Calculated properties

SevenNet-0 (machine-learned potential) gives Ca2SnF8 (No. 12) (remark: without LO-TO splitting) a highest zone-center phonon frequency of 577 cm-1. r2SCAN gives Cs2InBiIBr5 (No. 1) (remark: doubtful) a mean electron effective mass of 0.19 m_e.